First-principles data

Crystal & Space group & System & Method & Remark & E_f [eV/atom] & observed \\
\hline
TaHf2C3 & Immm & - & DFT (PBE) & - & -0.91 & - \\
Hf₃Ta₃C₄Ge₂ & P3m1, no. 156 & - & rev-vdW-DF2 & - & -0.05 & - \\
Co₉Pd & Amm2, no. 38 & - & DFT (PBE) & - & 0.03 & - \\
ScAl7N8 & Cm & - & DFT (PBEsol) & - & -1.52 & - \\
KLiH₂Te₂ & Pm, no. 6 & - & MACE-MPA-0 (machine-learned potential) & - & -0.50 & - \\
RuIrNiAl & R3m & - & r2SCAN meta-GGA & doubtful: it includes the strain energy of another functional's geometry & -0.13 & - \\
LaAlSc2O6 & P4/mmm & - & SevenNet-0 (machine-learned potential) & - & -2.56 & - \\
Mn2Rh2SbIn3 & Pm & - & MACE-MPA-0 (machine-learned potential) & - & -0.12 & - \\
Ta₂Fe₂O₆F & Imma, no. 74 & - & PBE+U & - & -2.55 & - \\
Ga₂PCl & R3̄m, no. 166 & - & DFT (PBEsol) & - & -0.32 & - \\
Ba₃HfF₁₀ & Pmmm, no. 47 & - & BLYP & doubtful: it includes the strain energy of another functional's geometry & -4.06 & - \\
CuMgSe₂ & R3m, no. 160 & - & PBE+SOC & doubtful: it includes the strain energy of another functional's geometry & -0.55 & - \\
PbCd4S4Se & I-4m2 & - & PET-OMAD-S (machine-learned potential) & - & -0.54 & - \\
TiTaMo & Imma & - & DFT (PBE) & doubtful: it includes the strain energy of another functional's geometry & -0.05 & - \\
LaYLu₂O₆ & P4/mmm, no. 123 & - & WC & doubtful: it includes the strain energy of another functional's geometry & -3.20 & - \\
AgInTe₂ & P4̄m2, no. 115 & - & DFT (PBEsol) & - & -0.21 & AgInTe2 (I-42d): formation enthalpy = -123 kJ/mol \\
Ta₂Cl & C2/m, no. 12 & - & DFT (PBEsol) & - & -0.11 & - \\
LuSi & Cmcm & - & PET-OMat-S (machine-learned potential) & - & -0.79 & - \\
FePb2TaO6 & Fm-3m & - & DFT (PBE) & doubtful: it includes the strain energy of another functional's geometry & -1.76 & - \\
LiPbTiH6 & P4/nmm & - & rSCAN & doubtful: it includes the strain energy of another functional's geometry & 0.07 & - \\
RuCu₃ & R3̄m, no. 166 & - & DFT (PBE) & - & 0.15 & - \\
MgAl₂HfO₆ & R32, no. 155 & - & DFT-LDA & - & -3.34 & - \\
Pb2OS & R-3m & - & DFT (PBEsol) & - & -0.73 & - \\
PbTiS4 & Cmmm & - & MACE-MPA-0 (machine-learned potential) & - & -0.49 & - \\
MgSn₃Zn₂O₆ & P3m1, no. 156 & - & DFT (PBE) & - & -1.33 & - \\
NbTi₃O₈ & P6₃mc, no. 186 & - & optB86b-vdW & doubtful: it includes the strain energy of another functional's geometry & -3.01 & - \\
CoMn & Pm3̄m, no. 221 & - & DFT (PBEsol) & - & 0.02 & - \\
BaSrNbPbO₆ & Pmmm, no. 47 & - & optB88-vdW & doubtful: it includes the strain energy of another functional's geometry & -2.66 & - \\
Bi2ScAlO6 & P4/mmm & - & DFT (PBEsol) & - & -2.10 & - \\
ordered Ga₀.₂₅Al₀.₇₅N & Cm, no. 8 & ordering with Cm symmetry, 46% of pairs unlike & PET-MAD-S 1.6 (machine-learned potential) & - & -1.41 & - \\
PbSnPF & Amm2, no. 38 & - & DFT (PBEsol) & doubtful: it includes the strain energy of another functional's geometry & -0.60 & - \\
Ta₃Al & Pm3̄n, no. 223 & - & PET-OMAD-S (machine-learned potential) & - & -0.13 & Ta3Al (phase not stated): formation enthalpy = -37.2 kJ/mol (298 K, Knudsen effusion mass spectrometry) \\